Crystal	Space group	System	Theory	Remark	Result
Pt₃Bi₄Te₂	P31m, trigonal	-	DFT (r2SCAN)	-	volume 27 Å³ per atom
half-Heusler ZrNiGe	F4̄3m, cubic	-	DFT-PBEsol	without LO-TO splitting	highest zone-center phonon frequency 254 cm⁻¹
(010)-oriented ScCoP surface	Pnma, orthorhombic	9.3 Å film	vdW-DF-cx	-	work function 4.1 eV
La₃In₅	Cmcm, orthorhombic	-	HISS	-	density of states within about 0.4 eV of the Fermi level 0.556 states/eV per atom; shear modulus (Hill average) 19.61 GPa; Young's modulus (Hill average) 52.64 GPa; Poisson's ratio (Hill average) 0.343
SnGeSi	I-4m2	P substituting for Ge, 1 in 10	DFT (r2SCAN)	-	lattice constant a 4.173 Å; lattice constant c 17.61 Å; mean distance from the doped site to its 4 nearest neighbours 2.509 Å; change in volume per atom -0.102 %
(112̄0)-oriented Y₂PTe surface	R3̄m, rhombohedral	4.1 Å film	DFT-PBEsol	-	work function 3.1 eV
CdHgZn2Te2Se2	Pm	-	DFT (LDA)	-	volume 27 Å³ per atom
Y₃Pd₂Zn	P3̄m1, trigonal	-	DFT-PBEsol	-	volume 21 Å³ per atom
ZrBrCl	-	ultrathin sheet	DFT (LDA)	doubtful	ionization potential 4.3 eV
NiAgSe₃	-	(010)-oriented film, about 12 Å thick (on the ordered crystal's own axes), with Te for the outermost Se	DFT-PBEsol	-	work function 4.9 eV
AlBN2	P-4m2	neutral N vacancy (next to 2 Al and 2 B), 32-atom cell	DFT (r2SCAN)	-	calculated gap between filled and empty levels 0.000 eV
(110)-oriented Sc₃Ru₂Cu surface	P4/mmm, tetragonal	6.8 Å film	PET-OMat-S (machine-learned potential)	-	surface energy 1.6 J/m²